Simulation summary

When hydroxylated monoclinic HfO2(001) (7.6 bridging OH per nm²) with adsorbed O3 (intact molecule, surface coverage 0.95 nm^-2) is calculated with ωB97M-V//r2SCAN+rVV10 (remark: not checked against measurements), the adsorption energy E_ads (negative = exothermic) is -0.40 eV. We ran RPBE-D3//r2SCAN+rVV10 on HfCp(NMe2)3 adsorbed on a free monolayer of h-BN (intact molecule, surface coverage 0.74 nm^-2) (remark: not checked against measurements) and found that its adsorption energy E_ads (negative = exothermic) is -0.64 eV. We ran rev-vdW-DF2//r2SCAN+rVV10 on adsorbed H2O on amorphous Al2O3 at an OH coverage of 7.2 groups per nm² (intact molecule, surface coverage 0.90 nm^-2) (remark: not checked against measurements; one small patch, and a learned potential made the glass; the surface is metastable, as it has a lower form) and found that its adsorption energy E_ads (negative = exothermic) is -0.81 eV. We ran HSE06-D3//r2SCAN+rVV10 on B2H6 adsorption on AlN(0001) covered by NH2 on 0.75 and NH3 on 0.25 of the top Al atoms (intact molecule, surface coverage 1.00 nm^-2) (remark: not checked against measurements; the slab has an unscreened polarization field) and found that its adsorption energy E_ads (negative = exothermic) is -0.28 eV. We ran r2SCAN+rVV10 on SiMe2Cl2 adsorbed on Ru(0001), with a quarter layer of O in hcp hollows (2×2) (coverage 0.99 per nm², intact) (remark: not checked against measurements; at best metastable, as a reacted form is lower in r2SCAN+rVV10) and found that its adsorption energy E_ads (negative = exothermic) is -0.96 eV. We ran RPBE//rev-vdW-DF2 on SiH3N(CH3)2 adsorbed on Si-terminated tetragonal MoSi2(112) precovered with 16.9 Si per nm² (1.24 nm² cell) (remark: the same calculation in rev-vdW-DF2 missed its lab check on clean surfaces; the surface itself rearranges; the layer has a lower arrangement that the search missed) and found that its E_ads (negative if bound) is -0.27 eV and its ΔE_ads relative to the clean surface (positive = weaker adsorption) is -0.05 eV. We ran r2SCAN+rVV10 on HCl adsorbed on Co(0001) precovered with 1 ML H in fcc hollows (intact molecule, surface coverage 1.19 nm^-2) (remark: not checked against measurements) and found that its adsorption energy E_ads (negative = exothermic) is -0.17 eV. When single-atom Cl adsorbate on the mixed Co+Si termination of CoSi(100) is calculated with r2SCAN+rVV10//rev-vdW-DF2 (remark: the same calculation in rev-vdW-DF2 missed its lab check; the slab's lower magnetic state isn't used), the E_ads (negative if bound) is -3.55 eV and the formation energy (reference species: HCl(g), H2(g)) is -1.28 eV. When SiH2Br2 adsorbed on Mo(110) is calculated with r2SCAN+rVV10//rev-vdW-DF2 (remark: the same calculation in rev-vdW-DF2 missed its lab check; some starts fell apart, so it may be short-lived), the E_ads (negative if bound) is -3.03 eV and the formation energy relative to HBr(g), SiH4(g) and H2(g) is -4.63 eV. When SiMe3Cl adsorbed on α-quartz SiO2(0001) with 9.7 geminal silanols per nm² (intact molecule, surface coverage 0.70 nm^-2) is calculated with HSE06-D3//r2SCAN+rVV10 (remark: the same calculation in r2SCAN+rVV10 missed its lab check), the adsorption energy E_ads (negative = exothermic) is -0.40 eV. We ran HSE06-D3//r2SCAN+rVV10 on NEt3 adsorbed on bare α-MoO3(010) (intact molecule, surface coverage 0.77 nm^-2) (remark: the program warned about an electronic state; the gap nearly closes, so it's sensitive to the cell and method) and found that its adsorption energy E_ads (negative = exothermic) is -0.43 eV. We ran ωB97M-V//r2SCAN+rVV10 on pyridine adsorbed on fluorinated rutile SnO2(110), with 4.7 terminal F and 4.7 bridging F per nm² (coverage 0.78 per nm², intact) (remark: not checked against measurements; depends on the slab's thickness) and found that its adsorption energy E_ads (negative = exothermic) is -1.24 eV. When AlH3 on Al/Rh-terminated RhAl(110) is calculated with r2SCAN+rVV10//rev-vdW-DF2 (remark: the same calculation in rev-vdW-DF2 missed its lab check), the E_ads (negative if bound) is -3.72 eV and the formation energy with respect to solid Al and gas-phase H2 is -2.17 eV. We ran ωB97M-V//r2SCAN+rVV10 on H2O adsorbed on Si0.5Ge0.5(100) with OH on the Si and H on the Ge of each dimer, on alternate sides of the row (intact molecule, surface coverage 0.82 nm^-2) (remark: not checked against measurements; one random arrangement of the alloy) and found that its adsorption energy E_ads (negative = exothermic) is -0.63 eV. When EtSH adsorbed on GaN(0001), with NH2 on three in four of the top Ga atoms and NH3 on the rest (intact molecule, surface coverage 0.95 nm^-2) is calculated with ωB97M-V//r2SCAN+rVV10 (remark: not checked against measurements; the slab has an unscreened polarization field), the adsorption energy E_ads (negative = exothermic) is -0.40 eV. We ran HSE06-D3//r2SCAN+rVV10 on N2(ads) on bare monoclinic-phase ZrO2(-111) (intact molecule, surface coverage 0.75 nm^-2) and found that its adsorption energy E_ads (negative = exothermic) is -0.35 eV. When Al(CH3)3 on Si(111) with every top-layer Si atom capped by one H (intact molecule, surface coverage 0.87 nm^-2) is calculated with rev-vdW-DF2//r2SCAN+rVV10 (remark: not checked against measurements; counts from the monomer, though the vapour can be largely dimers), the adsorption energy E_ads (negative = exothermic) is -0.42 eV. We ran r2SCAN+rVV10 on adsorbed MoO2Cl2 on amorphous InGaZnO4 at an OH coverage of 6.9 groups per nm² (intact molecule, surface coverage 0.86 nm^-2) (remark: not checked against measurements; partly dissociated, with a bond stretched by over 18%; one small patch, and a learned potential made the glass; the surface is metastable, as it has a lower form; at best metastable, as a reacted form is lower in r2SCAN+rVV10; a bond of the surface opens) and found that its adsorption energy E_ads (negative = exothermic) is -1.91 eV. We ran r2SCAN+rVV10 on Ti(OMe)4 adsorbed on bare RuAl(110) (intact molecule, surface coverage 1.00 nm^-2) (remark: this method missed its lab check; counts from the monomer, though the vapour can be largely dimers) and found that its adsorption energy E_ads (negative = exothermic) is -2.76 eV. When H2S adsorbed on fluorinated rutile TiO2(110) with 5.2 terminal and 5.2 bridging F per nm² (intact molecule, surface coverage 0.87 nm^-2) is calculated with rev-vdW-DF2//r2SCAN+rVV10 (remark: not checked against measurements; the gap nearly closes, so it's sensitive to the cell and method; depends on the slab's thickness; the surface is metastable, as it has a lower form), the adsorption energy E_ads (negative = exothermic) is -0.21 eV. We ran RPBE-D3//r2SCAN+rVV10 on In(acac)3 adsorbed on bare wurtzite ZnO(10-10) (intact molecule, surface coverage 0.54 nm^-2) (remark: not checked against measurements; partly dissociated, with a bond stretched by over 18%) and found that its adsorption energy E_ads (negative = exothermic) is -3.70 eV. When TiI3 adsorbed on Si-terminated C54-TiSi2(111) is calculated with rev-vdW-DF2 (remark: this method missed its lab check), the E_ads (negative if bound) is -2.93 eV and the ΔEf (vs. Ti(s), HI(g), H2(g)) is -5.32 eV. We ran RPBE-D3//r2SCAN+rVV10 on Mo(CO)6 on a free-standing graphene monolayer (intact molecule, surface coverage 0.77 nm^-2) (remark: not checked against measurements) and found that its adsorption energy E_ads (negative = exothermic) is -0.38 eV. We ran optB88-vdW//rev-vdW-DF2 on NbF4 adsorbed on the Si-terminated NbSi2(10-12) surface (remark: the same calculation in rev-vdW-DF2 missed its lab check; some starts fell apart, so it may be short-lived) and found that its E_ads (negative if bound) is -2.20 eV and its ΔEf (vs. Nb(s), HF(g), H2(g)) is -5.24 eV. We ran rev-vdW-DF2//r2SCAN+rVV10 on Hf(NEtMe)4 adsorbed on bare Ge(100), with buckled dimers (p(2×2)) (intact molecule, surface coverage 0.39 nm^-2) (remark: the same calculation in r2SCAN+rVV10 missed its lab check) and found that its adsorption energy E_ads (negative = exothermic) is -2.00 eV. When Ni(tmeda)Cl2 adsorbed on Al/Ni-terminated NiAl(110) (tmeda: tetramethylethylenediamine) is calculated with r2SCAN+rVV10//rev-vdW-DF2 (remark: the same calculation in rev-vdW-DF2 missed its lab check; may be bound too weakly, as this method favours another spin), the E_ads (negative if bound) is -1.44 eV and the formation energy (reference states: Ni(s), CH4(g), NH3(g), HCl(g), H2(g)) is 3.63 eV. We ran rev-vdW-DF2 on chd adsorbed on Mo/N-terminated β-Mo2N(001) (chd: 1,3-cyclohexadiene) (remark: this method missed its lab check) and found that its E_ads (negative if bound) is -2.74 eV and its formation energy (reference species: CH4(g), H2(g)) is 3.81 eV. When SiI(CH3)3 adsorbed on the Cu(111) surface is calculated with r2SCAN+rVV10//rev-vdW-DF2 (remark: the same calculation in rev-vdW-DF2 missed its lab check), the E_ads (negative if bound) is -0.85 eV and the formation energy with CH4(g), SiH4(g), HI(g) and H2(g) as reference species is -1.06 eV. We ran r2SCAN+rVV10 in VASP on AlMe3 adsorbed on amorphous Si3N4 with 4.3 F and 4.3 NH per nm² (intact molecule, surface coverage 0.86 nm^-2) (remark: not checked against measurements; one small patch, and a learned potential made the glass; counts from the monomer, though the vapour can be largely dimers; the surface is metastable, as it has a lower form) and found that its adsorption energy E_ads (negative = exothermic) is -1.09 eV. When CH3NCH2 adsorbed on Ni/Si-terminated NiSi(010) (axes b < a < c) is calculated with rev-vdW-DF2 (remark: this method missed its lab check), the E_ads (negative if bound) is -2.44 eV and the formation energy relative to CH4(g), NH3(g) and H2(g) is 0.67 eV. We ran RPBE//rev-vdW-DF2 on H2 on Si/Ti-terminated Ti5Si3(0001) (remark: the same calculation in rev-vdW-DF2 missed its lab check; the program warned about an electronic state) and found that its E_ads (negative if bound) is -0.17 eV. We ran RPBE//rev-vdW-DF2 on AlCl adsorbed on Rh(211) (remark: the same calculation in rev-vdW-DF2 missed its lab check) and found that its E_ads (negative if bound) is -3.50 eV and its ΔEf (vs. Al(s), HCl(g), H2(g)) is -3.16 eV.